- Co0.233Ru0.767Ga (space group Pm-3m), chemically disordered alloy: DFT (r2SCAN) average Co–Ga bond length 2.56 angstrom, average Ru–Ga bond length 2.58 angstrom
- LiYGa4 (space group P-6m2), (0001) surface, ending in Li over Ga and, on the other side, ending in Ga over Ga and Y: DFT (r2SCAN) mean E_surf 0.85 J m-2, mean tensile surface stress averaged over in-plane directions 0.7 N/m